First-principles data

Calculations on Mn$_{3}$CrO$_{6}$ in R-3 with r2SCAN+U yield a vibrational free energy (50 K) of 69 meV/atom, a vibrational free energy (100 K) of 69 meV/atom, a vibrational free energy (200 K) of 62 meV/atom, a vibrational free energy (298 K) of 48 meV/atom, a vibrational free energy (600 K) of -29 meV/atom and a vibrational free energy (1000 K) of -187 meV/atom.
With r²SCAN, we obtain for BiRuTe in P2$_{1}$/c a vibrational free energy (50 K) of 27 meV/atom, a vibrational free energy (100 K) of 22 meV/atom, a vibrational free energy (200 K) of 1 meV/atom, a vibrational free energy (298 K) of -31 meV/atom, a vibrational free energy (600 K) of -174 meV/atom and a vibrational free energy (1000 K) of -424 meV/atom.
Calculations on Gd6IrO12 in R-3 with r²SCAN yield a vibrational free energy (50 K) of 57 meV/atom, a vibrational free energy (100 K) of 55 meV/atom, a vibrational free energy (200 K) of 44 meV/atom, a vibrational free energy (298 K) of 25 meV/atom, a vibrational free energy (600 K) of -72 meV/atom and a vibrational free energy (1000 K) of -257 meV/atom.
Calculations on CrO3 in P21/c with r2SCAN+rVV10 yield a vibrational free energy (50 K) of 81 meV/atom, a vibrational free energy (100 K) of 78 meV/atom, a vibrational free energy (200 K) of 65 meV/atom, a vibrational free energy (298 K) of 45 meV/atom, a vibrational free energy (600 K) of -47 meV/atom and a vibrational free energy (1000 K) of -223 meV/atom.
With r2SCAN+rVV10, we obtain for BaSrMgSe$_{3}$ in Pnma a vibrational free energy (50 K) of 25 meV/atom, a vibrational free energy (100 K) of 19 meV/atom, a vibrational free energy (200 K) of -5 meV/atom, a vibrational free energy (298 K) of -41 meV/atom, a vibrational free energy (600 K) of -194 meV/atom and a vibrational free energy (1000 K) of -456 meV/atom.
With r²SCAN, we obtain for Nb$_{4}$SiSe$_{8}$ in R3m a vibrational free energy (50 K) of 34 meV/atom, a vibrational free energy (100 K) of 30 meV/atom, a vibrational free energy (200 K) of 13 meV/atom, a vibrational free energy (298 K) of -15 meV/atom, a vibrational free energy (600 K) of -144 meV/atom and a vibrational free energy (1000 K) of -373 meV/atom.
Calculations on MoO$_{2}$ in R3m with r2SCAN+U+rVV10 yield a vibrational free energy (50 K) of 84 meV/atom, a vibrational free energy (100 K) of 83 meV/atom, a vibrational free energy (200 K) of 78 meV/atom, a vibrational free energy (298 K) of 67 meV/atom, a vibrational free energy (600 K) of 2 meV/atom and a vibrational free energy (1000 K) of -137 meV/atom.
Calculations on CaCrTeO6 in P-31c with r²SCAN yield a vibrational free energy (50 K) of 74 meV/atom, a vibrational free energy (100 K) of 73 meV/atom, a vibrational free energy (200 K) of 65 meV/atom, a vibrational free energy (298 K) of 51 meV/atom, a vibrational free energy (600 K) of -27 meV/atom and a vibrational free energy (1000 K) of -185 meV/atom.
With r²SCAN, we obtain for cementite-type Pd$_{3}$Si a vibrational free energy (50 K) of 33 meV/atom, a vibrational free energy (100 K) of 29 meV/atom, a vibrational free energy (200 K) of 10 meV/atom, a vibrational free energy (298 K) of -19 meV/atom, a vibrational free energy (600 K) of -152 meV/atom and a vibrational free energy (1000 K) of -387 meV/atom.
With r²SCAN, we obtain for Rb4PbO4 in P-1 a vibrational free energy (50 K) of 33 meV/atom, a vibrational free energy (100 K) of 27 meV/atom, a vibrational free energy (200 K) of 3 meV/atom, a vibrational free energy (298 K) of -31 meV/atom, a vibrational free energy (600 K) of -178 meV/atom and a vibrational free energy (1000 K) of -430 meV/atom.
Calculations on t-barium tetrafluorostannate with r2SCAN+rVV10 yield a vibrational free energy (50 K) of 36 meV/atom, a vibrational free energy (100 K) of 32 meV/atom, a vibrational free energy (200 K) of 13 meV/atom, a vibrational free energy (298 K) of -16 meV/atom, a vibrational free energy (600 K) of -145 meV/atom and a vibrational free energy (1000 K) of -376 meV/atom.
Calculations on SnIrS in P2$_{1}$/c with r²SCAN yield a vibrational free energy (50 K) of 35 meV/atom, a vibrational free energy (100 K) of 32 meV/atom, a vibrational free energy (200 K) of 15 meV/atom, a vibrational free energy (298 K) of -12 meV/atom, a vibrational free energy (600 K) of -137 meV/atom and a vibrational free energy (1000 K) of -362 meV/atom.
With r²SCAN, we obtain for ZnGaAlS$_{4}$ in I-4 a vibrational free energy (50 K) of 46 meV/atom, a vibrational free energy (100 K) of 43 meV/atom, a vibrational free energy (200 K) of 30 meV/atom, a vibrational free energy (298 K) of 7 meV/atom, a vibrational free energy (600 K) of -103 meV/atom and a vibrational free energy (1000 K) of -306 meV/atom.
Calculations on CaMg$_{2}$SbN in P4/mmm with r²SCAN yield a vibrational free energy (50 K) of 43 meV/atom, a vibrational free energy (100 K) of 41 meV/atom, a vibrational free energy (200 K) of 26 meV/atom, a vibrational free energy (298 K) of 3 meV/atom, a vibrational free energy (600 K) of -111 meV/atom and a vibrational free energy (1000 K) of -320 meV/atom.
Calculations on SrV$_{4}$O$_{9}$ in P4/n with r2SCAN+U yield a vibrational free energy (50 K) of 74 meV/atom, a vibrational free energy (100 K) of 73 meV/atom, a vibrational free energy (200 K) of 64 meV/atom, a vibrational free energy (298 K) of 48 meV/atom, a vibrational free energy (600 K) of -34 meV/atom and a vibrational free energy (1000 K) of -197 meV/atom.
With r²SCAN, we obtain for Rb$_{2}$Sn$_{2}$O$_{3}$ in R-3m a vibrational free energy (50 K) of 37 meV/atom, a vibrational free energy (100 K) of 32 meV/atom, a vibrational free energy (200 K) of 10 meV/atom, a vibrational free energy (298 K) of -22 meV/atom, a vibrational free energy (600 K) of -162 meV/atom and a vibrational free energy (1000 K) of -405 meV/atom.